DFT results

L21 Rh2MnSn
functional: DFT-r2SCAN
bulk modulus: 187 GPa

Ti2Pd9Zn [P4/mmm]
functional: DFT-r2SCAN
bulk modulus: 183 GPa

CaPt(PO4)2 [P-3]
functional: DFT-r2SCAN
bulk modulus: 74 GPa

ScFeGe [P-62m]
functional: DFT-r2SCAN
bulk modulus: 111 GPa

V4CN [P21/c]
functional: DFT-r2SCAN
bulk modulus: 265 GPa

ScZr2Al3 [Imma]
functional: DFT-r2SCAN
bulk modulus: 99 GPa

Sc2ZrAlN [P4/mmm]
functional: DFT-r2SCAN
bulk modulus: 128 GPa

SrZn3(CO3)4 [R32]
functional: DFT-r2SCAN
bulk modulus: 117 GPa